the (11$\bar{2}$0) ordered In$_{0.25}$Ga$_{0.25}$Al$_{0.5}$P surface (P3m1) (7.8 Å film) was studied in HSE06@PBE, where its electron affinity equals 3.50 eV.
Within DFT-PBE, a neutral Mg interstitial in Mg$_3$MnTe$_4$ (P$\bar{4}$m2) (32-atom cell) is found to have a maximum atomic displacement in the host lattice of 3.391 Å.
Within HSE06@PBE, the (11$\bar{2}$0) NaBiSSe surface (R3m) (6.1 Å film) is found to have a calculated direct band gap of 1.281 eV.
FeIrCo$_{12}$ (R$\bar{3}$) was studied in WC, where its calculated band gap equals 0.00 eV.
the (111) Rb$_2$SbCl$_6$ surface (Fm$\bar{3}$m) (11.7 Å film) was studied in optB88-vdW, where its density of states within about 0.2 eV of the Fermi energy equals 0.400 states/eV per atom.
Within DFT-PBE, a neutral C monovacancy (4-fold site) in WSiC$_2$ (P6$_3$mc) (32-atom cell, from the pure elements) is found to have a ΔE$_f$ of 0.40 eV.
ordered Mg$_{0.5}$Cd$_{0.5}$O (P4/mmm) was studied in DFT-PBEsol, where its Voigt–Reuss–Hill shear modulus equals 70.45 GPa, its Young's modulus E in the Hill approximation equals 182.8 GPa, its mixing enthalpy with respect to Fm$\bar{3}$m MgO and Fm$\bar{3}$m CdO equals 137.7 meV atom⁻¹, its Poisson's ratio (Voigt–Reuss–Hill average) equals 0.298, its aggregate compressional wave velocity V$_P$ equals 6.361 km s⁻¹ and its transverse sound velocity v$_t$ of the polycrystalline aggregate equals 3.414 km s⁻¹.
A two-dimensional crystal of ordered FeS$_{0.5}$Se$_{0.5}$ (P4mm) (2 layers) was studied in rev-vdW-DF2 (remark: doubtful), where its mean nearest-neighbour (NN) spacing equals 2.193 Å, its thickness between the outermost atoms equals 7.859 Å and its mean interlayer spacing ⟨d⟩ equals 5.246 Å.
Within DFT (LDA), a sheet of WMoS4 (Cm) (2 layers) is found to have a cleaving energy of 0.33 J m⁻².
ordered PdGe$_{0.5}$Si$_{0.5}$ (P2$_1$) was studied in PET-MAD-S 1.6 (machine-learned potential), where its B$_0$ equals 68 GPa.
A neutral Bi-on-Se antisite defect in a sheet of BiSbSeTe$_2$ (20-atom cell) was studied in DFT (LDA) (remark: doubtful), where its work function φ equals 5.18 eV.
Within PBE+D3, a Sn dopant on an In site in In$_2$Ga$_4$P$_3$Sb$_3$ (Pmm2) (1 in 4) (remark: doubtful) is found to have a density of states within about 0.4 eV of the Fermi energy of 0.164 states/eV per atom.
the (11$\bar{2}$0) L11 NiCu surface (6.2 Å film) was studied in RPBE (remark: doubtful: it includes the strain energy of another functional's geometry), where its γ$_{surf}$ equals 2.13 J m⁻².
the (110) NiRu surface (P4/mmm) (10.9 Å film) was studied in AM05, where its work function φ equals 4.67 eV.
θ-Al$_2$Cu (I4/mcm) was studied in DFT (LDA), where its density of states within about 0.2 eV of the Fermi energy equals 0.346 states/eV per atom.
Within DFT (LDA), Y5Pb3 (P63/mcm) is found to have a density of states within about 0.4 eV of the Fermi energy of 0.683 states/eV per atom.